Calculated properties

Compound  Symmetry  Case  Theory  Remark  Effective mass of electrons [m0]
KTlO  C2/m, #12  -1.2% [010] uniaxial strain  WC  -  0.38
C4Cl6  C2/m, #12  at p = 3 GPa  rVV10  doubtful: two programs disagree under rVV10  1.39